Calculated properties

β-gallium oxide (C2/m, no. 12), As incorporated on the Ga sublattice, 4-fold O-coordinated Ga site, mean distance 1.84 Å, total magnetic moment 0 μB for q = +2 and 1 μB for q = +1 by DFT-HSE06 (remark: one charge is never the lowest (negative U); the host also self-traps holes; such values missed their lab check) → free-to-bound emission linewidth at 0 K (hole capture in charge state +1) 0.68 eV
zinc-blende SiGe, defect pair of P incorporated on the Si sublattice and a Si monovacancy, alloy with ordered site occupancy, spin-only moment 1 μ_B at charge state -2, 0 μ_B at charge state -3 by DD-r²SCAN (remark: the same atoms are lower as another defect; such values missed their lab check) → free-to-bound emission linewidth at 0 K (hole capture in charge state -3) 0.08 eV
ZB gallium arsenide, Bi incorporated on the Ga sublattice, total spin moment of 0 μB in the +2 charge state and 1 μB in the +1 charge state by DFT-HSE06 (remark: such values missed their lab check) → PL FWHM (0 K, electron capture, initial charge +2) 0.13 eV, free-to-bound emission linewidth at 0 K (hole capture in charge state +1) 0.12 eV
IGZO (P2/m, no. 10), defect pair of W incorporated on the In sublattice and a native O interstitial, cations ordered, In site, first shell of 6 O with mean distance 2.19 Å, m_tot = 1 μB at q = +2 and 0 μB at q = +1, metastable (not lowest-energy) state at q = +1 by HISS (remark: one charge is never the lowest (negative U); such values missed their lab check) → PL FWHM (0 K, electron capture, initial charge +2) 0.47 eV
alpha-quartz SiO2 (P3221), Ge on Si's site next to Sn on Si's site, net spin 1 μB at charge -1 and 0 μB at charge -2 by DFT-HSE06 (remark: the same atoms are lower as another defect; such values missed their lab check) → free-to-bound emission linewidth at 0 K (hole capture in charge state -2) 0.62 eV
wurtzite AlN (P63mc), Co on Al's site, net spin 5 μB at charge +1 and 4 μB at charge 0 by DFT-HSE06 (remark: such values missed their lab check) → PL FWHM (0 K, electron capture, initial charge +1) 0.53 eV
zinc-blende ZnS (F-43m), Cu on Zn's site, net spin 1 μB at charge 0 and 0 μB at charge -1 by DFT-r2SCAN (remark: such values missed their lab check) → PL FWHM (0 K, electron capture, initial charge 0) 0.18 eV, free-to-bound emission linewidth at 0 K (hole capture in charge state -1) 0.17 eV
wurtzite ZnO (P63mc), In on Zn's site next to a vacancy of Zn, net spin 1 μB at charge 0 and 0 μB at charge -1 by DFT-HSE06 (remark: such values missed their lab check) → PL FWHM (0 K, electron capture, initial charge 0) 0.45 eV